Q: What does PBEsol ΔSCF on r²SCAN+rVV10 geometries give for a surface Co atom (bonded to 9 Co, and to N and 2 Si of the adsorbate; level with the adsorbate-free surface's top heavy atom) beside intact adsorbed trisilylamine on Co(0001) (clean surface) (adsorption density 1.19 nm⁻²) (remark: its lab check passed, but had no case like this; at best metastable, as a reacted form is lower; about the mean of a spin-split line)?
A: The core-level Co 2p3/2 binding-energy shift (relative to the substrate's own line) is -0.09 eV.